r2SCAN meta-GGA predicts that Sr- and Nb-codoped o-HfO2 (Pca2₁), Sr at 3.12% and Nb at 6.25% of the cation sublattice (fully relaxed, single Hf29Nb2SrO64 SQS) (remark: not checked against measurements) has a Hill bulk modulus of 208 GPa and a Hill shear modulus of 111 GPa.

r2SCAN with semicore states gives an In atom (bonded to 5 O at 2.02 to 2.22 Å) in amorphous oxide of In and Ga in the atomic ratio 2:1 (no defects, quench #7) (remark: such values missed their lab check, which had only other elements; a learned potential made the glass) a quadrupole coupling C_Q of ¹¹⁵In of 345 MHz.

optB88-vdW//rev-vdW-DF2 predicts that the reaction Zr(CH3O)(MeCp)2(CH3)* → Zr(MeCp)2(CH3)* + CH3O* on Al-terminated D023-ZrAl3(110) (remark: this method puts whole depositions too far uphill) has a reaction energy (each species adsorbed separately) of -0.52 eV.

LAK ΔSCF on r2SCAN geometries gives a Hf atom (bonded to 6 O at 1.99 to 2.27 Å; 3.4 Å from the defect's centre; 3.5 Å into the monoclinic HfO2(010) from the electrode's outer plane) at La on Hf's site (2.8 Å into the monoclinic HfO2(010) from the electrode's outer plane) in a stack of m-phase HfO2(010) film between TiN(001) contacts with 3.7 added oxygen atoms per square nanometer (remark: atoms' shifts narrowly missed their lab check; one small model of the interface; without the defect, a final state screened by an electron from the metal, up to 1 eV under the poorly screened one; the frozen core made Hf's shifts 21% too large in test molecules) a core-level Hf 4f binding-energy shift (relative to the same atom without the defect) of -0.32 eV.